Simulation summary

Within PET-OMAD-S (machine-learned potential), In8Ga4Sb5P7 (space group C2, monoclinic) is found to have a shear modulus (Hill average) of 25.76 GPa, a Young's modulus (Hill average) of 66.92 GPa, a highest zone-centre vibration of the computed cell of 325.5 cm⁻¹, an energy of mixing from In2GaP3 and In2GaSb3 in the P-4m2 structure of 39.43 meV/atom, a Poisson's ratio (Hill average) of 0.299 and a Vickers hardness (empirical estimate) of 3.889 GPa.
Within PET-OMAD-S (machine-learned potential), Li2Sr2AsP (space group Pmc21) is found to have a shear modulus (Hill average) of 28.66 GPa, a Young's modulus (Hill average) of 69.62 GPa, a highest zone-centre vibration of the computed cell of 366.7 cm⁻¹, an energy of mixing from LiSrAs and LiSrP in the Pnma structure of 2.722 meV/atom, a Poisson's ratio (Hill average) of 0.215 and a longitudinal speed of sound in a polycrystal of 4.583 km/s.